Simulation summary

Q: What does LDA on r2SCAN+rVV10 geometries give for a free-standing (-111) film of 6 cation layers cut from monoclinic (P21/c) HfO2 (bare, doped with 1 Ca for Hf and 1 O vacancy per 44 Å² cell, dopants in the second cation layer) (remark: not checked against measurements; includes a move of the O vacancy to the surface)?
A: The Ca incorporation energy per Ca (rock-salt CaO in, monoclinic HfO2 out) is 0.557 eV per Ca and the change in E_vac(dopant side) − E_vac(far side) due to doping is -0.69 eV.